Simulation summary

1. Mg<sub>2</sub>Sn<sub>2</sub>AsP<sub>3</sub> (space group C2, No. 5), C<sub>P</sub> center: r²SCAN+rVV10, against HSE06's band edges acceptor charge transition level referenced to the VBM 0.19 eV, deepest defect energy level (above the VBM or below the CBM, whichever is closer) 0.19 eV